First-principles data

* Al4GaIn5P6Sb4 [Cm, #8]: SG4 E_mix (ref. In3Al2P3Sb2 and Ga3Al2P3Sb2, both R3m) 10.46 meV/atom
* Al4Ga5InP6Sb4 [Cm, #8]: DFT (PBEsol) E_mix (ref. In3Al2P3Sb2 and Ga3Al2P3Sb2, both R3m) -1.619 meV/atom